Calculated properties

Task: estimate the PBE0-D3(BJ)//ωB97X-D3(BJ) result for dissociative electron ionisation of an isolated LaI<sub>3</sub> molecule into LaI<sub>2</sub>⁺, atomic iodine and 2 outgoing electrons (remark: not checked against measurements; includes a large, rough spin-orbit shift).
Answer: thermochemical threshold at 0 K 9.78 eV

Task: estimate the ωB97M-V//ωB97X-D3(BJ) result for H⁻ production by DEA to gas-phase SiHFI2 with SiFI2 as the neutral fragment (remark: not checked against measurements).
Answer: thermochemical threshold at 0 K 2.98 eV